HSE06 gives Ca1 Ir1 Sn3 (#107) a calculated band-gap energy of 0.00 eV.
HSE06+D3 predicts that Bi1 Cl4 Se2 (#2) has a calculated band-gap energy of 1.79 eV.